Simulation summary

DFT-r2SCAN gives a regular O atom near the interface of amorphous SiO2 on amorphous InGaZnO4 (model 2) (2.1 Å into the amorphous InGaZnO4 from interface 2, total charge +1, reaction: O-H → H on another O, sought towards the channel's middle) (remark: one path at one site in one model; an end point may not be fully relaxed; the reactants have a lower arrangement; only H's modes are counted; not checked against measurements) a vibrational zero-point term in the forward activation barrier for ¹H of -0.141 eV, a ZPE(TS) − ZPE(initial state), D isotope of -0.100 eV, a ΔZPE of the reverse barrier with hydrogen of -0.107 eV, a ΔZPE of the reverse barrier with deuterium of -0.075 eV, a reaction ZPE change, products minus reactants, with ¹H of -0.035 eV and a zero-point energy correction to the reaction energy, with deuterium of -0.024 eV.